First-principles data

rhombohedral SnGe3SeTe3 (space group R3m), neutral Te-site vacancy (V_Te) (next to 6 Ge), pure-element reservoirs, 32-atom supercell / DFT (PBEsol) / E_f 2.40 eV
orthorhombic Mo3VS4Te4 (space group Imm2), neutral Te on the Mo site (Te_Mo) (3-fold site), supercell of 24 atoms / r2SCAN+rVV10 / N(E) within ~0.4 eV of EF 0.476 states/eV per atom
tetragonal LaCoBN (100) surface (space group P4/nmm), 16.6-Å-thick slab / DFT (r2SCAN) / vacuum work function 2.93 eV
tetragonal Pt2Pd3 (space group I4/mmm), neutral Pd-site vacancy (V_Pd) (next to 4 Pd and 8 Pt), supercell of 25 atoms / DFT (r2SCAN) / N(E) within ~0.4 eV of EF 1.492 states/eV per atom
hexagonal Pd2Sn (space group P-62m), Pb dopant on a Sn site (Pb_Sn) (11-fold site), Pb doping level: 11.1% / r2SCAN+SOC (remark: doubtful) / N(E) within ~0.4 eV of EF 0.288 states/eV per atom
rhombohedral Mg4Rh2AuCu (space group R-3m), neutral Mg-site vacancy (V_Mg) (8-fold site), pure-element reservoirs, 32-atom supercell / hybrid DFT (HSE06) (remark: doubtful: it includes the strain energy of another functional's geometry) / E_f 2.28 eV
tetragonal RbSrCl3 (space group P4/mbm) / PBEsol+D3(BJ) / V/N 31.5 Å³/atom
cubic Pd5Cu5B2 (space group F-43m), neutral O at an interstitial site (O_i), supercell of 24 atoms / BEEF-vdW / N(E) within ~0.4 eV of EF 0.337 states/eV per atom
Ag2GeTe3 (space group Imm2), (100) surface, 8.9 Å film / MS0 / CBM depth below vacuum 4.46 eV
cubic Ti3Ir (space group Fm-3m), neutral B at an interstitial site (B_i), 32-atom supercell, Ir-rich conditions / mBEEF (remark: doubtful: it includes the strain energy of another functional's geometry) / E_f 0.39 eV
tetragonal TiAu2 (101) surface (space group I4/mmm), 12.7-Å-thick slab / DFT (PBEsol) / net spin moment 0.14 μ_B/atom
monoclinic FeIr2 (space group C2/m) / hybrid DFT (HSE06) (remark: not the ground state) / net spin moment 1.39 μ_B/atom
monoclinic ZrTiTe4 (space group P2/m), Fe dopant on a Ti site (Fe_Ti), 1-in-4 replacement / hybrid DFT (HSE06) (remark: doubtful: it includes the strain energy of another functional's geometry) / substitution energy E_sub 2.41 eV
tetragonal Mg12In3Bi (space group P4/mmm), neutral Mg-site vacancy (V_Mg) (site 1 of 5), pure-element reservoirs, 32-atom supercell / DFT (LDA) (remark: doubtful: it includes the strain energy of another functional's geometry) / E_f 0.85 eV
Hf2ZrC3 (space group I4/mmm), (110) surface, 9.3 Å film / rMS-RPBEl / N(E) within ~0.2 eV of EF 0.155 states/eV per atom
rhombohedral MgHfO3 (10-11) surface (space group R-3), 17.5-Å-thick slab / HSEsol / valence band maximum below the vacuum level 7.37 eV